Calculated properties

Crystal & Symmetry & Case & Method & Remark & Result \\
\hline
PdPtFe6 & P-6m2 & - & HSEsol & - & density of electronic states g(E) within roughly 0.2 eV on either side of the Fermi level 0.498 states/eV per atom; spin polarization ratio near the Fermi energy -65.60 %; largest local spin magnetic moment μ$_{spin}$ 3.287 Bohr magnetons \\
FeCuSb$_2$O$_6$ & R3 & - & PBEsol & - & density of electronic states g(E) within roughly 0.2 eV on either side of the Fermi level 0.210 states/eV per atom; spin polarization ratio near the Fermi energy -5.39 %; largest local spin magnetic moment μ$_{spin}$ 3.831 Bohr magnetons \\
Au3Ga2 & P-3m1 & - & OFR2 & - & density of electronic states g(E) within roughly 0.2 eV on either side of the Fermi level 0.294 states/eV per atom \\
PdSe2 & Pnnm & - & PBEsol & - & density of electronic states g(E) within roughly 0.2 eV on either side of the Fermi level 0.560 states/eV per atom \\
MoIrAu & P2$_1$/m & on the lattice of MoIrNi & r²SCAN & - & density of electronic states g(E) within roughly 0.2 eV on either side of the Fermi level 0.529 states/eV per atom; VRH shear modulus G 176.2 GPa; aggregate Young's modulus Y (VRH) 475.8 GPa; Poisson's ratio (Voigt–Reuss–Hill average) 0.350; polycrystalline longitudinal elastic wave velocity v$_l$ 6.170 km s⁻¹; speed of sound (shear waves, polycrystal) 2.964 km s⁻¹ \\
AlVSe$_4$ & P2/m & - & rev-vdW-DF2 & - & density of electronic states g(E) within roughly 0.2 eV on either side of the Fermi level 0.470 states/eV per atom; spin polarization ratio near the Fermi energy 29.81 %; largest local spin magnetic moment μ$_{spin}$ 0.290 Bohr magnetons \\
Co3Ga & Cmcm & on the lattice of Co3Si & HSE06 & doubtful: it relaxed to a cell whose proportions differ from the given one's by over 8% & density of electronic states g(E) within roughly 0.2 eV on either side of the Fermi level 0.245 states/eV per atom; spin polarization ratio near the Fermi energy 5.85 %; largest local spin magnetic moment μ$_{spin}$ 2.041 Bohr magnetons \\
V$_3$Cu & Cmmm & - & MS-B86bl & - & density of electronic states g(E) within roughly 0.2 eV on either side of the Fermi level 0.922 states/eV per atom; avg. Fermi velocity v$_F$ 3.228 10⁵ m/s \\
Al$_2$Cu & I4$_1$/amd & - & r²SCAN & - & density of electronic states g(E) within roughly 0.2 eV on either side of the Fermi level 0.311 states/eV per atom \\
Sc$_4$CSb$_2$ & I4/mmm & - & WC & - & density of electronic states g(E) within roughly 0.2 eV on either side of the Fermi level 0.881 states/eV per atom \\
TaMoAuAl$_5$ & Pmm2 & - & r2SCAN+SOC & - & density of electronic states g(E) within roughly 0.2 eV on either side of the Fermi level 0.282 states/eV per atom \\
Ti$_2$Nb$_2$Ge$_3$ & R-3m & - & optB86b-vdW & - & density of electronic states g(E) within roughly 0.2 eV on either side of the Fermi level 0.415 states/eV per atom \\
Ti$_2$Fe$_3$Al & P4/mmm & +3% uniaxial strain along [001] & HSE06 & - & density of electronic states g(E) within roughly 0.2 eV on either side of the Fermi level 0.338 states/eV per atom \\
MnBi2FeO6 & R-3 & - & LAK & - & density of electronic states g(E) within roughly 0.2 eV on either side of the Fermi level 0.303 states/eV per atom; spin polarization ratio near the Fermi energy -34.46 %; largest local spin magnetic moment μ$_{spin}$ 3.698 Bohr magnetons \\
DyAgCu$_4$ & F-43m & +2% biaxial strain in the (111) plane & PBEsol & doubtful: the run may have ended in a false, metastable or unconverged electronic or spin state & density of electronic states g(E) within roughly 0.2 eV on either side of the Fermi level 1.694 states/eV per atom; spin polarization ratio near the Fermi energy -67.42 %; largest local spin magnetic moment μ$_{spin}$ 4.747 Bohr magnetons \\
tetragonal YC$_2$ & I4/mmm & +2% uniaxial strain along [110] & PBEsol+SOC & - & density of electronic states g(E) within roughly 0.2 eV on either side of the Fermi level 0.250 states/eV per atom; avg. Fermi velocity v$_F$ 9.385 10⁵ m/s; E$_{strain}$ 3.372 meV/atom; uniaxial stress σ (positive in tension) 3.968 GPa \\
3R-CaGe$_2$ & - & - & TM & - & density of electronic states g(E) within roughly 0.2 eV on either side of the Fermi level 0.190 states/eV per atom; avg. Fermi velocity v$_F$ 4.385 10⁵ m/s \\
Ni$_4$AgGa & Cmmm & - & PBEsol & - & density of electronic states g(E) within roughly 0.2 eV on either side of the Fermi level 1.244 states/eV per atom; VRH shear modulus G 62.59 GPa; aggregate Young's modulus Y (VRH) 169.1 GPa; Poisson's ratio (Voigt–Reuss–Hill average) 0.351; polycrystalline longitudinal elastic wave velocity v$_l$ 5.319 km s⁻¹; speed of sound (shear waves, polycrystal) 2.551 km s⁻¹ \\
Fe5Ge & P-3m1 & - & PBEsol & - & density of electronic states g(E) within roughly 0.2 eV on either side of the Fermi level 0.820 states/eV per atom; spin polarization ratio near the Fermi energy -23.09 %; largest local spin magnetic moment μ$_{spin}$ 2.366 Bohr magnetons; magneto-crystalline anisotropy energy per atom (positive values indicate an easy axis) -0.012 meV/atom; magnetocrystalline anisotropy energy density (positive for an easy axis) -0.178 MJ/m³; orbital magnetic moment μ$_L$ of the most magnetic species 0.041 Bohr magnetons \\
Ga$_2$Al$_2$N$_3$As & Cm & - & r²SCAN & - & density of electronic states g(E) within roughly 0.2 eV on either side of the Fermi level 0.064 states/eV per atom \\
InB$_4$N$_3$P$_2$ & R3m & - & revTPSS & - & density of electronic states g(E) within roughly 0.2 eV on either side of the Fermi level 0.085 states/eV per atom \\
NbMoTe$_4$ & Amm2 & -1.6% uniaxial strain along [100] & rev-vdW-DF2 & - & density of electronic states g(E) within roughly 0.2 eV on either side of the Fermi level 0.661 states/eV per atom; E$_{strain}$ 2.390 meV/atom; uniaxial stress σ (positive in tension) -1.736 GPa \\
VRuCo$_2$ & P4/mmm & - & TM & - & density of electronic states g(E) within roughly 0.2 eV on either side of the Fermi level 0.940 states/eV per atom; avg. Fermi velocity v$_F$ 3.298 10⁵ m/s \\
HfZr$_4$C$_4$P & I4/mmm & - & SCAN & - & density of electronic states g(E) within roughly 0.2 eV on either side of the Fermi level 0.183 states/eV per atom \\
NiHg$_8$ & I4/mmm & - & SG4 & - & density of electronic states g(E) within roughly 0.2 eV on either side of the Fermi level 0.504 states/eV per atom \\
CrGa & P2$_1$3 & - & r²SCAN & not the ground state; doubtful & density of electronic states g(E) within roughly 0.2 eV on either side of the Fermi level 0.934 states/eV per atom \\
BaMgGa$_4$ & P6/mmm & - & vdW-DF-cx & - & density of electronic states g(E) within roughly 0.2 eV on either side of the Fermi level 0.479 states/eV per atom \\
In$_2$AgP & Cmcm & on the lattice of Na2AgP & MS-PBEl & - & density of electronic states g(E) within roughly 0.2 eV on either side of the Fermi level 0.376 states/eV per atom \\
TaWRhNi$_5$ & Amm2 & - & r2SCAN+rVV10 & - & density of electronic states g(E) within roughly 0.2 eV on either side of the Fermi level 0.621 states/eV per atom \\
V$_2$MoC$_2$ & Cmc2$_1$ & on the lattice of V2CrC2 & TPSS & - & density of electronic states g(E) within roughly 0.2 eV on either side of the Fermi level 0.537 states/eV per atom \\
NiGe$_2$ & C2/m & - & HSE06 & - & density of electronic states g(E) within roughly 0.2 eV on either side of the Fermi level 0.252 states/eV per atom \\
NbAg$_2$ & P6/mmm & +1.12% shear strain between [0001] and [1-100] & optPBE-vdW & - & density of electronic states g(E) within roughly 0.2 eV on either side of the Fermi level 0.352 states/eV per atom; avg. Fermi velocity v$_F$ 4.456 10⁵ m/s; E$_{strain}$ 0.231 meV/atom; shear stress σ$_s$ 0.373 GPa \\